First-principles data

Calculations on RuIrTe6 in #2 with r2SCAN+rVV10 yield a N(EF) of 0.44 per eV per atom.